Computed values

GGA-PBE run on BiSbTe3, sheet finished: ionization potential = 5.20 eV